First-principles data

surface decomposition of AlH₂Br* to AlHBr* + H* on the Al termination of Al₃Ti(110) by r²SCAN+rVV10//rev-vdW-DF2 (remark: this method puts whole depositions too far uphill) => ΔEr (each adsorbed species calculated separately) 0.06 eV
amorphous phase of Zr₂Al₂O₇, reaction Zr-O + HF → Zr-F + H-O of one molecule with one Zr-O bond, at one 2.03 Å bond picked for a low transition state, with the attacked Zr bonded to 7 O, and the leaving O to 1 Al and 2 Zr at angles of 104° and 129° to the bond by rev-vdW-DF2 on r²SCAN+rVV10 geometries (remark: the same calculation in r2SCAN+rVV10 missed its lab check on reaction energies; a learned potential made the glass; other bonds change too; the search is unsure in glasses with a metal; the molecule falls apart with no barrier; the attacked bond doesn't fully break) => ΔE_rxn (vs. free molecule + empty glass, negative = favourable) -0.61 eV
bare a-HfO₂ slab, etch step *OH + *OH → *O + H2O(g) (H2O forming from OH and a neighbouring OH; once the site has reacted with 2 HF), 1.19 nm² cell by rev-vdW-DF2//r²SCAN+rVV10 (remark: not checked against measurements; one patch of a glass that a learned potential made; other bonds change too; the initial surface may have a lower form) => ΔE_rxn (separated products, best site found) 0.95 eV
the reaction CH3CH2OH* + O* → CH3CH2O* + OH* on Ru(0001) by r²SCAN+rVV10//rev-vdW-DF2 (remark: not checked against measurements) => ΔEr (each adsorbed species calculated separately) -0.03 eV
bare W(110), reaction AlMe3 → AlMe2* + Me* (AlMe3 = trimethylaluminium), 1.13 nm² cell by r²SCAN+rVV10 (remark: not checked against measurements; other bonds change too) => E(adsorbed products) − E(separated reactants), with the surface annealed -3.26 eV
clean Cu(111), reaction HfCp(NMe2)3 → Hf(C5H5)(NMe2)2* + NMe2* (HfCp(NMe2)3 = (cyclopentadienyl)tris(dimethylamido)hafnium) at a full inhibitor layer of acetic acid (bound by AcOH → C2H3O2* + ½ H2; 6.7 per nm²), less one molecule per cell,, 1.48 nm² cell by r²SCAN+rVV10 (remark: not checked against measurements; a product has no bond to the surface, and might desorb; a surface atom is drawn up, over an unknown barrier; the inhibitors move aside, over an unknown barrier) => reaction energy with the products still adsorbed, referenced to the separated reactants 0.18 eV
the reaction TaH(Cp)* → TaH* + (Cp)* on Si-terminated TaSi2(10-12) by rev-vdW-DF2 (remark: this method puts whole depositions too far uphill; the surface itself rearranges) => ΔEr (each adsorbed species calculated separately) 2.36 eV
Cu2O(100) with 5.6 bridging OH per nm² (a model of copper's native oxide), reaction C4H12NOSi* + H* → C4H13NOSi at a full inhibitor layer of bis(dimethylamino)dimethylsilane (bound by SiMe2(NMe2)2 + H* → SiC4H12N* + C2H7N; 1.4 per nm²), 1.43 nm² cell by rev-vdW-DF2//r²SCAN+rVV10 (remark: r2SCAN+rVV10 missed its lab check on layers' densities and losses) => energy change of reaction, with the products still adsorbed 1.85 eV